Computed values

## NiPt intermetallic in R-3m, No. 166, (11-20) facet, 8.1 Å film
PBE results
surface energy per unit area: 2.01 J/m^2

## fluorite SrF2(1 1 0) surface, 6.0 Å film
PET-MAD-S 1.6 (machine-learned potential) results
surface energy per unit area: 0.69 J/m^2
observed: SrF2 (fluorite, Fm-3m): surface energy = 0.356 J/m² (controlled cleavage)

## FeCoB2 (iron cobalt boride) in Pmc2_1, No. 26, (0 1 0) facet, 7.9 Å film
PBEsol results
remark: doubtful: it includes the strain energy of another functional's geometry
surface energy per unit area: 3.76 J/m^2

## Hg2SSe in Cm, (010) surface, 10.6 Å film
PBEsol results
surface energy per unit area: 0.17 J/m^2

## Pb3SeTe2(10-10) surface in P-3m1, No. 164, 15.5 Å film
PBEsol results
surface energy per unit area: 0.43 J/m^2

## HfZrO4 (hafnium zirconium oxide) in Pc, No. 7, (0 1 0) facet, 5.0 Å film
PBEsol results
surface energy per unit area: 1.71 J/m^2

## rock salt BaSe(0 0 1) surface, 9.9 Å film
PBEsol results
surface energy per unit area: 0.33 J/m^2

## ScVB2 (scandium vanadium boride) in P2_1/m, No. 11, (0 1 0) facet, 4.6 Å film
PET-OMat-S (machine-learned potential) results
surface energy per unit area: 2.50 J/m^2

## PbZnO2 in P21/m, (010) surface, 12.9 Å film
r2SCAN results
remark: doubtful: the cells may differ in a second way, such as a distortion that only some of them made, so their differences needn't come from the stated change
surface energy per unit area: 0.38 J/m^2

## Cr2In in I4/mmm, (101) surface, 8.6 Å film
PBEsol results
surface energy per unit area: 1.95 J/m^2

## LuNi2B2C(1 0 0) surface in I4/mmm, No. 139, 5.2 Å film
r2SCAN results
remark: doubtful: it includes the strain energy of another functional's geometry
surface energy per unit area: 2.50 J/m^2

## CaPd2Ge2 (calcium palladium germanide) in I4/mmm, No. 139, (1 0 0) facet, 6.5 Å film
MACE-MPA-0 (machine-learned potential) results
surface energy per unit area: 0.88 J/m^2